SnLa2I2 (R-3m) / TPSS (remark: doubtful: it includes the strain energy of another functional's geometry) / formation enthalpy: -1.29 eV per atom
NbPbS3 (Pm-3m) / PBEsol+DMFT / largest long-lived d-shell local moment in the paramagnetic state: 0.160 Bohr magnetons / largest instantaneous d-shell magnetic moment: 1.687 Bohr magnetons / mass enhancement m*/m: 1.121
C12H12N2Te2 (P-1), uniaxially strained by +1.5% along [001] / PET-OMAD-S+D3(BJ) (machine-learned potential) / strain energy: 0.088 meV/atom / stress along the uniaxial loading direction (positive for tension): 0.165 GPa
Hg2ZnAu2Y2 (P-1), 75% unlike-species pairs, P-1 ordering / PET-MAD-S 1.6 (machine-learned potential) / V/N: 21.7 Å³ per atom